crystal  space group  case  functional  result
Al2NP  R3m  +1% uniaxial strain along [1-100]  DFT (LDA)  wavenumber of the lowest-lying optical phonon at the Brillouin zone centre (negative if imaginary) 152.8 cm^-1
CaCu5-type SrCu₅  -  -2% biaxial strain in the (0001) plane  PET-OMAD-S (machine-learned potential)  strain energy 5.597 meV/atom; mean in-plane stress σ∥ (positive = tensile) -2.982 GPa